Simulation summary

| compound | system | method | remark | shortest Ga(adsorbate)-Cu(surface) bond length [Å] | shortest C(adsorbate)-Cu(surface) bond length [Å] | largest-magnitude change in Ga-C bond length on adsorption (signed) [Å] | largest-magnitude change in C-H bond length on adsorption (signed) [Å] |
|---|---|---|---|---|---|---|---|
| TEGa/Cu(100), bare surface | adsorbed without dissociation, 0.99/nm² | r2SCAN+rVV10 | partly dissociated, with a bond stretched by over 18% | 2.48 | 2.10 | 0.400 | 0.013 |